DFT results

compound	symmetry	case	method	remark	result	lab value
orthorhombic LaTaO4	-	-	GGA-PBEsol	-	thermal pressure coefficient at 300 K (PBEsol) 1.37 MPa/K	-
AgPaSe3	Cmc21	-	r²SCAN+D4	-	total magnetic moment per atom 0.00 μB/atom	-
tetragonal CuZn2AlSe4	I-42m	-	r²SCANh	-	formation energy -0.86 eV per atom	-
monoclinic Li2CoFeO4	P2/m	-	r²SCAN	-	maximum local moment m_max 3.90 μ_B; magnetization 0.00 T; energy gain of the FM state over the most stable alternative spin configuration -4 meV per magnetic atom	-
monoclinic CuBS3	Cc	-	r²SCAN	-	formation energy -0.25 eV per atom	-
orthorhombic Ca2Pd2Zn	Immm	-	the RPA on formation and cohesion (on PBEsol's orbitals)	-	RPA atomization energy per atom 2.91 eV per atom; RPA-calculated E_form -0.67 eV per atom	-
monoclinic AcMgPTe	P21/c	-	r²SCAN	-	average volume per atom 29.4 Å³ per atom	-
RbMg2IO6	P-31m	-	GGA-PBE	-	density 3.38 g/cm^3; signed distance to the hull of all other phases (positive above) -33 meV/atom; cohesive energy E_c 3.95 eV per atom	-
trigonal Mn2VF6	P312	-	r²SCAN+U	-	formation energy -2.94 eV per atom	-
triclinic HgSnF7	P1	-	optB86b-vdW	-	average volume per atom 15.2 Å³ per atom	-
trigonal MnP9F2	P-3m1	-	r²SCAN+rVV10	the magnetic order is undecided	total magnetic moment per atom 0.42 μB/atom	-
monoclinic Nd2FeAlO6	P21/m	-	r²SCAN+U	-	formation energy -3.21 eV per atom	-
tetragonal KNbWO6	P41	-	r²SCAN	-	total magnetic moment per atom 0.00 μB/atom	-
hexagonal Ca3Nd2Ir3O12	P-62m	-	GGA-PBE	4f moments left out	maximum local moment m_max 0.42 μ_B; magnetization 0.03 T; modulus of the electron spin polarization P(E_F) 3 %; energy gain of the FM state over the most stable alternative spin configuration -1 meV per magnetic atom	-
cubic Tl3PaTe4	I-43m	-	r²SCAN+rVV10	-	formation energy -0.42 eV per atom	-
orthorhombic Mn2CrVO8	Immm	-	r²SCAN+U	-	total magnetic moment per atom 0.00 μB/atom	-
NiCoS4	P2/m	-	r²SCAN	-	maximum local moment m_max 1.37 μ_B; magnetization 0.39 T; modulus of the electron spin polarization P(E_F) 99 %; energy gain of the FM state over the most stable alternative spin configuration 5 meV per magnetic atom	-
orthorhombic PtZnPb	Pnma	-	r²SCAN	-	total magnetic moment per atom 0.00 μB/atom	-
trigonal SrBe2As2	P-3m1	NM calculation	r²SCAN	-	shear modulus of elasticity 49 GPa; Young's modulus E 119 GPa	-
EuYBrF4	I4/mmm	-	r²SCAN	the magnetic order is undecided	total magnetic moment per atom 1.00 μB/atom	-
GeSiP2N6	C2/c	-	r²SCAN	-	incompressibility 268 GPa	-
tetragonal MgAgSb	P4/nmm	-	r²SCAN	-	formation energy -0.17 eV per atom	-
orthorhombic CsCuO2	Cmcm	-	HSE	-	computed direct gap E_g^dir 3.29 eV	-
Ba2NiWO6	P-3m1	-	r²SCAN+U	-	density 6.99 g/cm^3; signed distance to the hull of all other phases (positive above) 140 meV/atom	-
VO(OH)	P212121	-	r²SCAN+rVV10	-	total magnetic moment per atom 0.50 μB/atom	-
trigonal CaCd2P2	P-3m1	-	GGA-PBE	-	density 4.77 g/cm^3; signed distance to the hull of all other phases (positive above) -80 meV/atom; cohesive energy E_c 2.67 eV per atom	density = 4.87 g/cm³ (CaAl2Si2 type, X-ray density, X-ray diffraction)
tetragonal V2CrIr4Zn	P4/mmm	-	r²SCAN	-	computed E_g 0.00 eV	-
orthorhombic LiBaVS4	Ama2	-	GGA-PBE	-	average volume per atom 26.1 Å³ per atom	-
cubic ScPd6Al	Fm-3m	-	r²SCAN	-	total magnetic moment per atom 0.00 μB/atom	-
CoAlF6	R-3	no spin	r²SCAN+U	-	density 4.03 g/cm^3	-
cubic Cs2TlRhF6	Fm-3m	-	HSE	-	computed E_g 4.34 eV	-
rhombohedral Li2Mg(CO3)2	R-3	-	HSE	-	computed E_g 6.60 eV	-